compound	space group	system	functional	remark	result
orthorhombic TiW2Co	Imm2	-	HSE	-	net spin moment 0.42 μ_B/atom
tetragonal Ba2Pd	I4/mmm	-	r²SCAN	without LO-TO splitting	highest-frequency Γ mode without LO–TO splitting 99 1/cm
orthorhombic Co4CuAgAl2	Cmmm	ε_biax = +4.5% in the (001) plane	HISS	-	theoretical E_g 0.00 eV
trigonal CaScNi2Ga2	P-3m1	-	r²SCAN	-	min. optical phonon freq. at Γ (imag. as negative) 94.53 1/cm
tetragonal Ag2HgGeSe4	I-4	-	GGA-PBEsol	-	theoretical E_g 0.00 eV
tetragonal Sr2CuZnO4	P4/mmm	ε_biax = -1% in the (001) plane	HSE	-	average DOS within approximately ±0.2 eV of the Fermi level 0.065 states/eV per atom; E_strain 2.188 meV/atom; average in-plane stress (σ_xx + σ_yy)/2 (tensile > 0) -2.233 GPa
rhombohedral InGeSbSe4	R3m	sheared by +4.5% between the [11-20] and [0001] axes	r2SCANh	-	theoretical smallest valence-to-conduction band gap at the same k-point 0.366 eV
tetragonal Cd4S3Se	I4/mmm	+1% uniaxial deformation along [100]	MACE-MPA-0 (machine-learned potential)	without LO-TO splitting	highest-frequency Γ mode without LO–TO splitting 235 1/cm